First-principles data

With rev-vdW-DF2, we obtain for SiH3SiH2 on the Si-terminated IrSi(011) surface (axes b < a < c) with a precoverage of 10.2 F per nm² (in-plane cell area 1.57 nm²) (remark: the surface itself rearranges; the layer rearranges into a lower form than its reference; an adsorbed state may be short-lived; the layer has a lower arrangement that the search missed; the search may have missed a lower arrangement of the layer; may include a further rebuilding of the surface) a shortest Si–Ir bond length between adsorbate and surface of 2.33 Å, a shortest H–Ir bond length between adsorbate and surface of 1.65 Å, a d_max(Si-H) within the adsorbate of 1.85 Å and a length of the Si–Si bond in the adsorbed state of 2.37 Å.